Computed values

## lanthanum palladium germanide LaPdGe<sub>2</sub> (Cmcm, #63), (001) face, 6.6 Å thick film
r2SCAN+D3(BJ) results
DOS near E<sub>F</sub> (about ±0.2 eV): 0.773 states/eV per atom